1. 4H-silicon carbide, Si monovacancy next to a C monovacancy (V_Si–V_C), hk pair with h on the C sublattice and k on the Si sublattice, net magnetic moment 0 μB when the charge is -2 and 1 μB when it is -3: HISS (remark: such barriers missed their lab check, and real ones can be far lower) electron capture barrier Eb (classical, CCD, initial charge state q = -2) 0.03 eV, electron capture barrier from Marcus theory (initial charge state -2) 0.03 eV
2. m-hafnium dioxide, Se on the O site (Se_O), on O bonded to 3 Hf at 2.08 Å on average, magnetization 1 μB per cell at charge +3 and 0 μB per cell at charge +2: DD-r2SCAN (remark: it has rearranged away from the named sites; one charge is never the lowest (negative U); the host also self-traps holes; such barriers missed their lab check, and real ones can be far lower) hole capture barrier Eb (classical, CCD, initial charge state q = +2) 0.07 eV, Marcus-theory energy barrier to hole capture, initial charge +2 0.05 eV
3. beta-silicon nitride, Pb on the Si site (Pb_Si), N↑ − N↓ equivalent to 0 μB at q = 0 and 1 μB at q = -1: hybrid DFT (HSE06) (remark: one charge is never the lowest (negative U); such barriers missed their lab check, and real ones can be far lower) electron capture barrier Eb (classical, CCD, initial charge state q = 0) 0.20 eV, electron capture barrier from Marcus theory (initial charge state 0) 0.15 eV, Marcus-theory energy barrier to hole capture, initial charge -1 2.33 eV
4. silicon (Si), substitutional Sc atom (Sc_Si), N↑ − N↓ equivalent to 1 μB at q = 0 and 0 μB at q = -1: hybrid DFT (HSE06) (remark: from an extrapolated curve; such barriers missed their lab check, and real ones can be far lower) hole capture barrier Eb (classical, CCD, initial charge state q = -1) 0.02 eV, Marcus-theory energy barrier to hole capture, initial charge -1 0.02 eV